Simulation summary

## AlB2-type yttrium diboride (P6/mmm, no. 191), Pt atom occupying an Y lattice site (Pt_{Y}), 1/18 substitution
HSE results
density of states within about 0.4 eV of the Fermi level: 0.229 states/eV per atom

## V2Ti3N4 (C2/m, no. 12)
GGA-PBEsol results
density of states within about 0.2 eV of the Fermi level: 0.319 states/eV per atom

## Ni2CoW (I4/mmm, no. 139)
vdW-DF2 results
computed band gap: 0.00 eV

## V4NiCoSe8 (P-1, no. 2)
MACE-MPA-0 (machine-learned potential) results
transverse speed of sound in a polycrystal: 2.552 km/s
elastic Debye temperature: 324.4 K

## Ga3PdNi2Mg3 (P-6, no. 174)
r²SCAN results
density of states within about 0.4 eV of the Fermi level: 0.428 states/eV per atom
energy of mixing from MgPdGa and MgNiGa in the P-62m structure: -9.531 meV/atom

## NaGeCl3 (R3c, no. 161), neutral Ge vacancy defect (Vac_{Ge}), 30-atom host supercell, chemical potentials taken from the elemental phases
GGA-PBEsol results
defect formation energy: 1.04 eV

## Ni3Pd2Co2 (Imm2, no. 44), (010) surface, 8.8 Å thick film
GGA-PBEsol results
work function: 4.92 eV

## AlGaSc2N4 (C2/m, no. 12), (010) surface, 4.6 Å thick film
MACE-MPA-0 (machine-learned potential) results
surface energy: 2.17 J/m²